| Formula | Space group | Functional | Theoretical band-gap energy [eV] |
|---|---|---|---|
| tetragonal Cu$_2$BaO$_4$ | I4$_1$/a | r²SCANh | 1.93 |